Simulation summary

Compound  Space group  Case  Functional  Remark  Result
CdZnSeTe  #160  neutral Se-on-Te antisite defect (Se_Te), 28-atom supercell  GGA-PBEsol  -  mean outward shift of the defect site's first shell of neighbours -0.130 Å; largest shift of a host atom 0.132 Å
theta-tantalum mononitride  -  (11-20) surface plane, film 7.3 angstroms in thickness  r²SCAN  -  surface energy 3.43 J/m2
MoReS4  -  sheet  GGA-PBEsol  -  work function 4.53 eV
HgZnSiSe4  #82  neutral missing Hg atom (v_Hg), 35-atom supercell  r2SCAN+rVV10  doubtful  net spin moment of the cell 1.949 μB